Calculated properties

| compound | symmetry | theory | remark | result |
|---|---|---|---|---|
| ZnSnSeO6 | P312 | LDA | without LO-TO splitting | highest phonon wavenumber at q = 0 (without LO–TO splitting) 656 1/cm |
| ReB2 | P63/mmc | HISS | - | lowest zone-center optical phonon frequency (negative if imaginary) 38.48 1/cm |
| Tl2LiYI6 | Fm-3m | SevenNet-0 (machine-learned potential) | - | lowest zone-center optical phonon frequency (negative if imaginary) -33.73 1/cm |
| SnGe7C2 | I-4m2 | vdW-DF3-opt1 | - | DOS near EF (about ±0.2 eV) 0.177 states/eV per atom |